{"compound": "a-Al2O3 (7.2 OH/nm²)", "system": "surface Al atom (bonded to 6 O; 3.6 Å below the adsorbate-free surface's top heavy atom) beside reacted F2 (split into 2 × F (on Al)), adsorbed at a surface density of 0.90 × 10¹⁴ per cm²", "method": "HSE06 ΔSCF on r2SCAN+rVV10 geometries", "remark": "its lab check passed, but had no case like this; one small patch, and a learned potential made the glass; the surface is metastable, as it has a lower form; its calibration, in a metal, may not carry over; other products may be lower", "Al 2p3/2 core-level binding energy (CLBE, from the surface's pre-adsorption vacuum level, aligned to one measured peak) [eV]": 79.49}